crystal & method & Hirshfeld charge on the Al in the product [e] & Hirshfeld charge on the Si in the product [e] \\
\hline
gas-phase insertion Al(CH3CH(CH3)O)(CH3)2 + SiH2 → Al(CH3CH(CH3)O)(SiH2CH3)(CH3) & ωB97X-D3(BJ) & 0.51 & 0.14 \\